DFT results

According to DFT-HSE06, monoclinic CaFe<sub>2</sub>Si<sub>4</sub>O<sub>12</sub> [C2] (remark: not the ground state) has a calculated widest gap near the Fermi level of 3.900 eV, a calculated gap between filled and empty levels of 3.900 eV and a largest spin moment on one atom of 4.092 μB.

At the HSE06+D3(BJ) level, the (110) surface of LaSO [Cmce] (5.4 Å film) shows an electron affinity of 1.4 eV.

According to Stillinger-Weber (force field), the (11-20) surface of rhombohedral CdHgS<sub>2</sub> [R3m] (8.3 Å film) has a surface energy of 0.8 J/m².

According to DFT-PBEsol, Ni2MnGa [I4/mmm] has a density of states within about 0.2 eV of the Fermi level of 0.445 states/eV per atom, a mean Fermi velocity of 4.510 10⁵ m/s, a spin polarisation near the Fermi level of 7.08 % and a largest spin moment on one atom of 3.139 μB. Experimentally, Ni2MnGa (tetragonal martensite) has an ordered moment of 2.83 μB (for Mn, extrapolated to 0 K by fit, polarised neutron scattering).

At the PBE+D3(BJ) level, monoclinic TaNbWSe<sub>4</sub>S<sub>2</sub> [Cm] shows an energy of mixing from TaNbWS6 and TaNbWSe6 in the Cm structure of -1.686 meV/atom.

According to AM05, a neutral N monovacancy (V<sub>N</sub>) (next to 5 Nb and 1 Zr) in monoclinic ZrTa<sub>2</sub>Nb<sub>3</sub>N<sub>6</sub> [Cm] (36-atom cell, from the pure elements) (remark: doubtful: it includes the strain energy of another functional's geometry) has a formation energy of 3.2 eV.

At the DFT-PBE level, Ga on the Si site (Ga<sub>Si</sub>) in rhombohedral NbSiC<sub>2</sub> [R3m] (1 in 7) shows a density of states within about 0.4 eV of the Fermi level of 0.373 states/eV per atom.

At the DFT-PBEsol level, a film, in (010) orientation, of SrCl<sub>2</sub> (about 13 Å thick, with Br for the outermost Cl) shows an ionization potential of 7.2 eV.

According to rev-vdW-DF2, the (110) surface of orthorhombic TiWSi<sub>4</sub> [F222] (6.1 Å film) has a work function of 4.5 eV.

According to SevenNet-0+D3(BJ) (machine-learned potential), the (100) surface of tetragonal LaTeF [P4/nmm] (6.4 Å film) has a surface energy of 0.8 J/m².

At the RPBE level, monoclinic Ir<sub>2</sub>Co<sub>3</sub> [C2/m] shows a calculated band gap of 0.0 eV.

According to rSCAN, monoclinic NbWTi2O8 [Cm] (remark: doubtful: it includes the strain energy of another functional's geometry) has a formation energy of -2.8 eV per atom.